Simulation summary

Formula  Case  Method  Remark  Result
a free-standing (011) film of 8 cation layers cut from polar orthorhombic (Pca21) HfO2  polar axis c, with 1 × (O replaced by 2 F) on each face per 37 Å² cell  r²SCAN+rVV10  not checked against measurements; it may have no barrier to the lower form; only metastable  ⟨d_bond⟩ in cation layer 1 from the P+ face 2.068 angstrom; ⟨d_bond⟩ in cation layer 2 from the P+ face 2.130 angstrom; ⟨d_bond⟩ in cation layer 3 from the P+ face 2.111 angstrom; ⟨d_bond⟩ in cation layer 4 from the P+ face 2.116 angstrom; ⟨d_bond⟩ in cation layer 5 from the P+ face 2.114 angstrom; ⟨d_bond⟩ in cation layer 6 from the P+ face 2.112 angstrom
free-standing (111) slab of monoclinic (P21/c) Hf0.5Zr0.5O2 with 5 cation layers  alternate-plane Hf/Zr ordering, ε_biaxial = +1.5%, bare surfaces  r²SCAN+rVV10  not checked against measurements  bond length averaged over cation layer 1 as counted from each of the two surfaces 2.111 angstrom; bond length averaged over cation layer 2 as counted from each of the two surfaces 2.139 angstrom; bond length averaged over cation layer 3 as counted from each of the two surfaces 2.140 angstrom
free-standing (100) slab of monoclinic (P21/c) ZrO2 with 6 cation layers  28 Å² surface cell, 3 H2O added to each of the top and bottom faces  r²SCAN+rVV10  not checked against measurements  bond length averaged over cation layer 1 as counted from each of the two surfaces 2.148 angstrom; bond length averaged over cation layer 2 as counted from each of the two surfaces 2.145 angstrom; bond length averaged over cation layer 3 as counted from each of the two surfaces 2.144 angstrom